Computed values

## the reaction Rh(C2H4)2(acac)* → Rh(CH3C(O)CHC(CH2)O)(C2H4)2* + H* on Rh(211) precovered with 5.6 Al per nm², 1.78 nm² cell, acac: acetylacetonate
harmonic transition-state theory on RPBE//rev-vdW-DF2 results
remark: may be too fast, as any rise to the separated fragments isn't counted
log10 of the reaction probability per collision from the gas (300 °C): -9.8